Simulation summary

At the r2SCAN+rVV10 level, a neutral Ni-on-Al antisite (4-fold site) in NiZn2Al6 in P31m (27-atom cell) shows a DOS within ~0.4 eV of EF of 0.347 states/eV per atom.